[DFT-r2SCAN] amorphous indium-zinc oxide (2:1 In:Zn), Zn atom (bonded to 4 O; 3.76 Å from the defect) at an O vacancy holding two H (charge +2; as one H on metal and a hydroxyl; the missing O was bonded to 4 In; nearest metals In at 2.1 Å, In at 2.3 Å, In at 2.3 Å, In at 2.7 Å and Zn at 3.7 Å) (remark: such values missed their lab check; a learned potential made the glass): ⁶⁷Zn NMR quadrupolar coupling parameter C_Q = 17.2 MHz, quadrupole asymmetry parameter η = 0.38
[HSE06 on r2SCAN geometries] amorphous indium-zinc oxide (1:5 In:Zn), Zn atom (bonded to 4 O; 3.94 Å from the defect) at an O vacancy (charge +2; the missing O was bonded to 4 Zn; nearest metals Zn at 1.9 Å, Zn at 1.9 Å, Zn at 2.1 Å, Zn at 2.3 Å and Zn at 3.4 Å) (remark: such values missed their lab check; a learned potential made the glass; includes a lasting rearrangement of the glass): ⁶⁷Zn NMR quadrupolar coupling parameter C_Q = 25.2 MHz
[HSE06 on r2SCAN geometries] amorphous gallium-zinc oxide (1:2 Ga:Zn), Zn atom (bonded to 4 O; 3.43 Å from the defect) at an O vacancy holding one H (charge -1; as H on metal; the missing O was bonded to 1 Ga and 3 Zn; nearest metals Zn at 1.3 Å, Ga at 1.7 Å, Zn at 2.0 Å, Zn at 2.1 Å and Zn at 3.2 Å) (remark: such values missed their lab check; a learned potential made the glass; it may ionize in a larger cell; metals trap two of the electrons, and in HSE06 such forms are almost never as stable as charge +1): ⁶⁷Zn NMR quadrupolar coupling parameter C_Q = 19.1 MHz
[HSE06 on r2SCAN geometries] amorphous indium-zinc oxide (1:2 In:Zn), Zn atom (bonded to 4 O; 3.66 Å from the defect) at an O vacancy with one H 4.2 Å away (charge -1; as H on metal; the missing O was bonded to 2 In and 2 Zn; the metals nearest to the vacant site are In at 1.6 Å, Zn at 2.0 Å, Zn at 2.5 Å, In at 3.1 Å and Zn at 3.3 Å) (remark: such values missed their lab check; a learned potential made the glass; it may ionize in a larger cell; metals trap two of the electrons, and in HSE06 such forms are almost never as stable as charge +1; the sign means little, as η is near 1): ⁶⁷Zn NMR quadrupolar coupling parameter C_Q = -22.8 MHz
[HSE06 on r2SCAN geometries] amorphous gallium-zinc oxide (1:5 Ga:Zn), Zn atom (bonded to 4 O at 1.93 to 1.99 Å) (the higher in coupling of 2 such), melt-quench model no. 4, without defects (remark: such values missed their lab check; a learned potential made the glass): ⁶⁷Zn NMR quadrupolar coupling parameter C_Q = 22.3 MHz
[DFT-r2SCAN] amorphous indium gallium zinc oxide with an atomic ratio of In:Ga:Zn = 1:3:6, Zn atom (bonded to 4 O; 2.77 Å from the defect) at an O vacancy holding two H (charge 0; as two H on metals; the missing O was bonded to 4 Zn; nearest metals Zn at 1.8 Å, Zn at 2.1 Å, Zn at 2.4 Å, Zn at 2.8 Å and Ga at 3.4 Å) (remark: such values missed their lab check; a learned potential made the glass): ⁶⁷Zn NMR quadrupolar coupling parameter C_Q = 38.6 MHz, quadrupole asymmetry parameter η = 0.23